fluorine-modified germanium (100) (starting surface: clean, p(2×2) asymmetric dimers, amount added: 1.6 atoms/nm²), recoil ejection of F from the surface, primary knock-on atom F in the topmost position, 1 F–Ge bond to the slab, directed along the normal toward vacuum, 1.28 nm² cell, 0 K by r²SCAN -> interatomic distance in the F–Ge bond to the surface before momentum transfer 1.78 angstrom, Bader charge on the kicked F atom before the kick -0.68 e